DFT results

Within ωB97M-V//ωB97X-D3(BJ), the gas-phase dissociation CHBr⁻ → CBr⁻ + H (remark: not checked against measurements) is found to have a dissociation energy at 0 K of 3.42 eV.
the gas-phase dissociation InF2I⁺ → InF2 + I⁺ was studied in ωB97M-V//ωB97X-D3(BJ) (remark: not checked against measurements), where its dissociation energy at 0 K equals 2.75 eV.
Within ωB97M-V//ωB97X-D3(BJ), the gas-phase dissociation ZrCp(OH)3⁺ → ZrCp(OH)2 + OH⁺ (remark: not checked against measurements) is found to have a dissociation energy at 0 K of 9.80 eV.
the gas-phase dissociation AsOCl3⁺ → AsOCl2⁺ + Cl was studied in ωB97M-V//ωB97X-D3(BJ) (remark: not checked against measurements), where its dissociation energy at 0 K equals 1.88 eV.
Within ωB97M-V//ωB97X-D3(BJ), the gas-phase dissociation MoO2Cl2(NHMe2)⁻ → MoO2Cl(NHMe2)⁻ + Cl (remark: not checked against measurements; far from the other functionals) is found to have a dissociation energy at 0 K of 4.22 eV.
CHF$_{2}$CH$_{2}$⁻(g, loosely bound complex) → C$_{2}$H$_{3}$F(g) + F⁻(g) (parent molecule: 2,2-difluoroethyl radical) was studied in ωB97M-V//ωB97X-D3(BJ) (remark: not checked against measurements), where its dissociation energy at 0 K equals 0.83 eV.
the gas-phase dissociation Fe(CO)3(CNMe)⁺ → Fe(CO)2(CNMe) + CO⁺ (CNMe: methyl isocyanide) was studied in ωB97M-V//ωB97X-D3(BJ) (remark: not checked against measurements; the double hybrid and the other functionals disagree; a ground state's spin is unsure), where its dissociation energy at 0 K equals 9.38 eV.
Within ωB97M-V//ωB97X-D3(BJ), the gas-phase dissociation GaH2Cl⁺ → GaH2⁺ + Cl (remark: not checked against measurements) is found to have a dissociation energy at 0 K of 0.84 eV.
Within ωB97M-V//ωB97X-D3(BJ), the MoOBr$_{3}$⁻ + Br dissociation channel of isolated MoOBr$_{4}$⁻ (remark: not checked against measurements; unsure, as CCSD(T) disagrees) is found to have a dissociation energy at 0 K of 2.42 eV.
the gas-phase dissociation PO2Br⁻ → POBr⁻ + O was studied in ωB97M-V//ωB97X-D3(BJ) (remark: not checked against measurements), where its dissociation energy at 0 K equals 5.59 eV.
the gas-phase dissociation HfCl(OMe)⁺ → HfCl⁺ + OCH3 was studied in ωB97M-V//ωB97X-D3(BJ) (remark: not checked against measurements; spin-contaminated), where its dissociation energy at 0 K equals 5.33 eV.
Within ωB97M-V//ωB97X-D3(BJ), the gas-phase dissociation WCp⁺ → W⁺ + Cp (remark: not checked against measurements; a ground state's spin is unsure; the ion may have a lower form) is found to have a dissociation energy at 0 K of 4.75 eV.
Within ωB97M-V//ωB97X-D3(BJ), the reaction RuI(CO)$_{4}$⁺(g) → Ru(CO)$_{4}$⁺(g) + I(g) (remark: not checked against measurements; far from the other functionals) is found to have a dissociation energy at 0 K of 1.63 eV.
Within ωB97M-V//ωB97X-D3(BJ), the gas-phase dissociation InH2(SiMe3)⁺ (in loosely held pieces) → InH2⁺ + SiMe3 (remark: not checked against measurements) is found to have a dissociation energy at 0 K of 2.70 eV.
the gas-phase dissociation SnCpCl3⁺ → SnCpCl2⁺ + Cl was studied in ωB97M-V//ωB97X-D3(BJ) (remark: not checked against measurements), where its dissociation energy at 0 K equals 2.52 eV.
Within ωB97M-V//ωB97X-D3(BJ), the gas-phase dissociation HfCl(OMe)⁺ → HfCl + OCH3⁺ (rearranged) (remark: not checked against measurements) is found to have a dissociation energy at 0 K of 5.52 eV.
Within ωB97M-V//ωB97X-D3(BJ), the gas-phase dissociation Se(vinyl)Cl⁻ → SeCl⁻ + C2H3 (remark: not checked against measurements) is found to have a dissociation energy at 0 K of 2.25 eV.
the gas-phase dissociation AuCl(PH3)⁻ → AuCl⁻ + PH3 was studied in ωB97M-V//ωB97X-D3(BJ) (remark: not checked against measurements; the ion may have a lower form), where its dissociation energy at 0 K equals 0.47 eV.
the gas-phase dissociation PCl2(SMe)⁺ → PCl(SMe)⁺ + Cl was studied in ωB97M-V//ωB97X-D3(BJ) (remark: not checked against measurements), where its dissociation energy at 0 K equals 1.82 eV.
gas-phase elimination of an atomic fluorine anion from InF(OH)⁻ to leave In(OH) was studied in ωB97M-V//ωB97X-D3(BJ) (remark: not checked against measurements), where its dissociation energy at 0 K equals 2.31 eV.
the gas-phase dissociation SiMe2Et⁻ → SiMe2 + C2H5⁻ was studied in ωB97M-V//ωB97X-D3(BJ) (remark: not checked against measurements), where its dissociation energy at 0 K equals 3.60 eV.
NF$_{2}$Br⁻(g, loosely bound complex) → NF$_{2}$(g) + Br⁻(g) was studied in ωB97M-V//ωB97X-D3(BJ) (remark: not checked against measurements), where its dissociation energy at 0 K equals 0.16 eV.
the gas-phase dissociation MoCpCl⁻ → MoCl + Cp⁻ was studied in ωB97M-V//ωB97X-D3(BJ) (remark: not checked against measurements), where its dissociation energy at 0 K equals 2.97 eV.
Within ωB97M-V//ωB97X-D3(BJ), the gas-phase dissociation AlH(SiMe3)⁻ → Al(SiMe3)⁻ + H (remark: not checked against measurements) is found to have a dissociation energy at 0 K of 3.04 eV.